According to r2SCAN+rVV10, a free-standing (111) film of 6 cation layers cut from polar orthorhombic (Pca21) ZrO2 (polar axis c, with 1 × (OH⁻ added on the positive face and H⁺ added on the negative face), doped with 2 Y for Zr and 1 O vacancy per 46 Å² cell, dopants in the outermost cation layer at the polarization's negative face) (remark: not checked against measurements; includes a lasting rearrangement of the host) has an average effective coordination number of Y of 5.9, an average length of the bonds formed by yttrium of 2.282 angstrom, a mean Bader charge q_B of yttrium of 2.25 e, a minimum distance between yttrium atoms of 3.59 angstrom, a nearest oxygen vacancy–yttrium distance of 2.05 angstrom and a mean bond-vector change far from the dopant atoms of 0.00 angstrom.